| Crystal | Space group | Case | Method | Remark | Result |
|---|---|---|---|---|---|
| Zn-site-doped ZnO (P63mc, [Hf]/([Hf]+[Zn]) = 6.25%, N_Hf = 2.6×10²¹ cm⁻³) | - | periodic charge-neutral doping, pristine r2SCAN lattice constants, SOC not included | TASK on r2SCAN geometries | not checked against measurements | doping-induced valence band edge shift (aligned at the host cores) 0.059 eV; fraction of spectral weight preserved at the valence band edge 67 %; proportion of the VBM wavefunction residing on Hf 0.1 %; ΔE_CBM (doped minus undoped, host cores aligned) -0.313 eV; conduction-band-edge spectral weight after doping 97 %; CBM weight on Hf 3.1 % |
| the reaction CH3CHCH2* → CH3CHCH* + H* on Mo(321) | - | - | harmonic transition-state theory on RPBE//rev-vdW-DF2 | - | log10(k_f/s⁻¹) at 200 °C 6.4; log10(k_f/s⁻¹) at 300 °C 7.6; log10(k_f/s⁻¹) at 400 °C 8.4; log10(k_rev/s⁻¹) at 300 °C, per site at unit coverages 5.5; reactive sticking coefficient at 300 °C (log10) -2.4 |
| elemental silicon | - | Zn_Si, neutral defect with 2 unpaired electrons, concentration 1 × 10²⁰ cm⁻³ | r2SCAN + T-matrix and Boltzmann transport | this method missed its lab check; leaves out scattering by the defect's spin or reorientation; rough, as its electronic state depends on the k-points; sensitive to a small gap between the defect's levels | average phonon-defect scattering rate at 1 THz due to force-constant changes only 0.29 ns⁻¹; average phonon-defect scattering rate at 1.5 THz due to force-constant changes only 1.6 ns⁻¹; average phonon-defect scattering rate at 2 THz due to force-constant changes only 6.3 ns⁻¹; average phonon-defect scattering rate at 3 THz due to force-constant changes only 78 ns⁻¹; average phonon-defect scattering rate at 4 THz due to force-constant changes only 140 ns⁻¹; average phonon-defect scattering rate at 6 THz due to force-constant changes only 98 ns⁻¹ |
| amorphous In-Ga-Zn oxide (In:Ga:Zn = 2:1:2) | - | Zn atom (bonded to 4 O at 1.88 to 2.04 Å), defect-free, quenched sample 2 | r2SCAN with semicore states | such values missed their lab check; a learned potential made the glass | C_Q (e²qQ/h) of ⁶⁷Zn -23.0 MHz |
| amorphous multicomponent oxide with In, Ga and Zn cations in a mole ratio of 4:1:1 | - | O atom (bonded to 2 In and 1 Ga; 3.69 Å from the defect) at interstitial H (charge -1; as a hydroxyl; nearest metals Ga at 2.5 Å, Zn at 2.7 Å, In at 2.7 Å, Zn at 3.1 Å and In at 3.2 Å) | HSE06 on r2SCAN geometries | such values missed their lab check; a learned potential made the glass; it may ionize in a larger cell; metals trap two of the electrons, and in HSE06 such forms are almost never as stable as charge +1 | ¹⁷O quadrupolar coupling constant C_Q 5.20 MHz |
| wurtzite GaN with a V_Ga–O_N pair at the 180° (10-10) domain boundary | - | (10-10) IDB*, defect charge q = -2, sites (0.333, 0.667, 0) and (-0.333, 0.333, 0) referred to the non-polar parent structure, wall area per defect 99 Å² | r2SCAN+rVV10 | - | shortest oxygen bond at the most stable domain-wall position 1.87 Å; AIM charge of O (Bader partitioning) at its optimal site at the domain wall -1.34 e; smallest O bond length, lower-energy domain 1.88 Å; Bader partial charge of the oxygen atom in its preferred domain -1.33 e |
| MeOH adsorbed on amorphous SiO2 with 4.1 Si-CH3 per nm² | - | coverage 0.69 per nm², intact | rev-vdW-DF2//r2SCAN+rVV10 | not checked against measurements; one small patch, and a learned potential made the glass | adsorbate binding energy E_b (more negative = stronger binding) -0.41 eV |
| CH2C(O)O + O → CHC(O)O + OH reaction with all species adsorbed on Ir(111) | - | - | r2SCAN+rVV10//rev-vdW-DF2 | the same calculation in rev-vdW-DF2 missed its lab check | activation energy relative to the separately adsorbed reactants 1.65 eV |
| bare W(110) | - | bis(ethylbenzene)molybdenum adsorbed on a full inhibitor layer of butanal (bound by butanal → C4H7O* + ½ H2; 4.0 per nm²), 1.48 nm² cell | optB88-vdW//r2SCAN+rVV10 | not checked against measurements | adsorption energy of the intact molecule, negative when bound -1.02 eV |
| In2O3 (Ia-3) with Al on 3.12% of the In sites (9.5×10²⁰ cm⁻³) | - | periodic array of neutral dopants, site beside 6 O, at the undoped r2SCAN lattice, site symmetry -3, no spin-orbit coupling | HSE06 on r2SCAN geometries | this method missed its lab check; another form is close in energy, and other methods may prefer it | calculated shift in bandgap energy from the undoped to the doped crystal (host-like band edges) -0.007 eV |
| monoclinic HfO2 | P21/c | W on Hf's site next to a vacancy of O, in its lowest form at each charge | r2SCAN | not checked against measurements | ΔV_rel (q = -1, E_F = E_V) 0.9 Å^3; relaxation volume of the defect with charge -1, electron chemical potential at the CBM 0.0 Å^3 |
| indium gallium zinc oxide | P2/m | Au_Ga, ordered cations, spin moment of 0 μB in the 0 charge state and 1 μB in the -1 charge state | DD-r2SCAN | such values missed their lab check | spectral width of the emission at T = 0 K (h⁺ capture, initial q = -1) 0.43 eV |